Computed values

Crystal; Space group; Functional; net magnetic moment μ [μB per atom]
orthorhombic Y2CoAu; #38; DFT (r2SCAN); 0.00